DFT results

| Formula | System | Method | Remark | Ga 2p core-electron binding energy shift (ΔCEBE) relative to the pristine lattice [eV] |
|---|---|---|---|---|
| GaAs | point defect Rh$_{i}$, charge -1, atom: Ga with 4 As at 2.45 to 2.56 Å and 1 Rh at 2.47 Å, 2.5 Å from the defect | PBEsol ΔSCF on r2SCAN geometries | such values missed their lab check, which had only other elements; one k-point can split like atoms by about 0.3 eV | -0.57 |